First-principles data

[PBEsol+SOC] trigonal Li3CeSb2 in P-3m1, No. 164, (10-10) facet, 3.9 Å thin film: net magnetization = 0.16 Bohr magnetons per atom
[r2SCAN-L] orthorhombic FePtO3 in Cmmm, No. 65: net magnetization = 0.60 Bohr magnetons per atom
[LDA+U+SOC] monoclinic GdO2 in C2/m, No. 12: net magnetization = 2.32 Bohr magnetons per atom
[rVV10+SOC] ZrVSe4 in P2/m, sheet, 2 layers: net magnetization = 0.18 Bohr magnetons per atom
[GGA-PBEsol] Ba2PrSbO6 in R-3, (10-10) surface, 3.5 Å film: net magnetization = 0.20 Bohr magnetons per atom
[GGA-PBEsol] Mn2PtNi3 in P2/m (remark: doubtful: it relaxed to a cell whose proportions differ from the given one's by over 8%): net magnetization = 1.40 Bohr magnetons per atom
[rVV10+SOC] tetragonal FeCuO in P4/nmm, No. 129, two-dimensional crystal, number of layers: 2 (remark: not the ground state): net magnetization = 1.08 Bohr magnetons per atom
[LDA] CrTi2Te4 in C2/m: net magnetization = 0.43 Bohr magnetons per atom
[HSE] tetragonal BaMn2Bi2 in I4/mmm, No. 139, (1 0 0) facet, 4.5 Å thin film (remark: not the ground state): net magnetization = 1.95 Bohr magnetons per atom
[HSE] orthorhombic WCo5Pt6 in Cmmm, No. 65, (0 1 0) facet, 11.3 Å thin film: net magnetization = 0.96 Bohr magnetons per atom
[GGA-PBEsol] CrZn4, (110)-cut slab, thickness ≈ 13 Å, indexed as {210} in the underlying cubic cell, Ag substituted for the outermost Zn: net magnetization = 0.71 Bohr magnetons per atom
[r²SCAN] UAl3 in Pm-3m (remark: not the ground state): net magnetization = 0.67 Bohr magnetons per atom
[r²SCAN] tetragonal europium oxybromide in P4/nmm, No. 129: net magnetization = 2.00 Bohr magnetons per atom
[r²SCAN] Heusler MnRu2Sn (remark: not the ground state): net magnetization = 0.80 Bohr magnetons per atom
[LDA+U] K2NiO2 in I4/mmm, (110) surface, 8.3 Å film: net magnetization = 0.40 Bohr magnetons per atom
[GGA-PBEsol] rhombohedral AcCuF6 in R-3m, No. 166: net magnetization = 0.25 Bohr magnetons per atom
[r2SCAN+rVV10] W4Mn in I4/m, (100) surface, 6.9 Å film: net magnetization = 0.60 Bohr magnetons per atom
[HSE] orthorhombic Nb3TaCo4Si4 in Pmm2, No. 25: net magnetization = 0.68 Bohr magnetons per atom
[HSE] triclinic VMnS4 in P-1, No. 2: net magnetization = 0.67 Bohr magnetons per atom
[r²SCAN] hexagonal CoPdNi2 in P-6m2, No. 187, (11-20) facet, 3.8 Å thin film: net magnetization = 1.00 Bohr magnetons per atom
[r²SCAN] tetragonal MnAg3S4 in I-42m, No. 121, (1 0 0) facet, 14.0 Å thin film: net magnetization = 0.25 Bohr magnetons per atom
[HSE] tetragonal Co8Sn in I4/mmm, No. 139, (1 0 1) facet, 9.7 Å thin film (remark: doubtful: the run may have ended in a false, metastable or unconverged electronic or spin state): net magnetization = 1.70 Bohr magnetons per atom
[vdW-DF2] monoclinic chromium tetraphosphide in C2/c, No. 15, (0 0 1) facet, 7.9 Å thin film (remark: doubtful): net magnetization = 0.12 Bohr magnetons per atom
[LDA] trigonal chromium sulfide chloride in P3m1, No. 156: net magnetization = 1.00 Bohr magnetons per atom
[HSE] tetragonal TbAgTe2 in P-42_1m, No. 113, (0 0 1) facet, 9.4 Å thin film (remark: not the ground state): net magnetization = 1.50 Bohr magnetons per atom
[r²SCAN] tetragonal ScTi4In5 in P4/mmm, No. 123, (1 1 0) facet, 8.5 Å thin film (remark: doubtful): net magnetization = 0.50 Bohr magnetons per atom
[r2SCAN+rVV10] A15 Fe in Pm-3n, (001) surface, 7.2 Å film: net magnetization = 2.81 Bohr magnetons per atom
[HSE] rhombohedral LiGdS2 in R-3m, No. 166: net magnetization = 1.75 Bohr magnetons per atom
[GGA-PBEsol] ThCr2Si2-type RbCo2Se2, (1 0 0) facet, 7.6 Å thin film: net magnetization = 0.00 Bohr magnetons per atom
[BEEF-vdW] DyCuAs2 in P4/nmm: net magnetization = 1.18 Bohr magnetons per atom
[r²SCAN] tetragonal CoNi2Zn in I4/mmm, No. 139: net magnetization = 0.70 Bohr magnetons per atom
[r²SCAN] LiFe3C in Pm-3m: net magnetization = 1.56 Bohr magnetons per atom